hcp Ru [P6_3/mmc], Cu at a substitutional site, under +1.6% of biaxial strain in the (0001) plane, 2.78% Cu by PBEsol → length of lattice vector a 2.732 Å, c-axis lattice parameter 4.208 Å, avg. dopant–NN distance (12 neighbors) 2.699 Å, volumetric strain based on volume per atom -0.026 %
NaOsOCl4 [C2/m] by rev-vdW-DF2 → length of lattice vector a 12.09 Å, unit cell dimension b 3.697 Å, c-axis lattice parameter 6.814 Å, D_calc 4.229 g/cm^3, mean nearest-neighbour distance 2.301 Å, lattice angle β of the conventional cell 106.9 degrees
Ir3Pt [P4/mmm] by r2SCAN → length of lattice vector a 2.730 Å, c-axis lattice parameter 7.769 Å
Ag3Te [Pm-3m] by r2SCAN → length of lattice vector a 4.316 Å
Pt3GaO8 [R-3m], substitutional Hg on the Ga site, 1 in 4 by r²SCAN+D3(BJ) → length of lattice vector a 6.210 Å, c-axis lattice parameter 12.72 Å, avg. dopant–NN distance (6 neighbors) 2.164 Å, volumetric strain based on volume per atom 0.990 %
TaCo5Al4 [P4/mmm] by r2SCAN → length of lattice vector a 2.795 Å, c-axis lattice parameter 15.04 Å, D_calc 8.249 g/cm^3, mean nearest-neighbour distance 2.454 Å, closest atom–atom distance 2.426 Å
MgCd2HgTe4 [I-42m] by r2SCAN → length of lattice vector a 6.560 Å, c-axis lattice parameter 13.00 Å
RuNi3Al4 [Cmmm], Pt substituting for Ru, 1 in 4 by r2SCAN → length of lattice vector a 5.706 Å, unit cell dimension b 8.309 Å, c-axis lattice parameter 4.135 Å, avg. dopant–NN distance (14 neighbors) 2.698 Å, volumetric strain based on volume per atom 0.607 %